A Cl substitutional on S paired with a Mo monovacancy in 2H-molybdenum(IV) sulfide (space group P6<sub>3</sub>/mmc, hexagonal) (2H polytype, at the measured lattice, charge -3) was studied in r²SCAN (remark: such values missed their lab check, which had only other elements), where its S 2p E<sub>B</sub>(defective) − E<sub>B</sub>(pristine) in the initial-state picture for an atom 2.4 Å from the defect centre equals -2.03 eV, its initial-state Mo 3d BE shift vs. the perfect crystal (avg. of 2 atoms, 2.5 Å from defect center) equals -1.10 eV, its initial-state S 2p BE shift vs. the perfect crystal (avg. of 2 atoms, 2.6 Å from defect center) equals -2.06 eV, its S 2p E<sub>B</sub>(defective) − E<sub>B</sub>(pristine) in the initial-state picture for an atom 3.3 Å from the defect centre equals -1.08 eV, its S 2p E<sub>B</sub>(defective) − E<sub>B</sub>(pristine) in the initial-state picture for an atom 3.4 Å from the defect centre equals -1.09 eV and its initial-state Mo 3d BE shift vs. the perfect crystal (avg. of 2 atoms, 3.5 Å from defect center) equals -1.37 eV.
Within r²SCAN, a Sc substitutional on Zn in zincblende zinc(II) sulfide (space group F-43m, cubic) (charge +1) (remark: such values missed their lab check, which had only other elements) is found to have an initial-state S 2p BE shift vs. the perfect crystal (avg. of 4 atoms, 2.4 Å from defect center) of 0.46 eV and an initial-state Zn 2p BE shift vs. the perfect crystal (avg. of 11 atoms, 3.9 Å from defect center) of 0.45 eV.